First-principles data

Crystal, System, Method, Remark, C_Q(¹⁷O) [MHz]
low-density a-InGaZnO4 (ρ = 4.75 g/cm³), "O atom (bonded to 3 In; 3.12 Å from the defect) at an O vacancy holding two H (charge +2; as one H on metal and a hydroxyl; the missing O was bonded to 2 In, 1 Ga and 1 Zn; nearest metals Zn at 2.0 Å, Ga at 2.1 Å, In at 2.6 Å, In at 2.7 Å and Ga at 3.3 Å)", HSE06 on r²SCAN geometries, such values missed their lab check; a learned potential made the glass, 5.58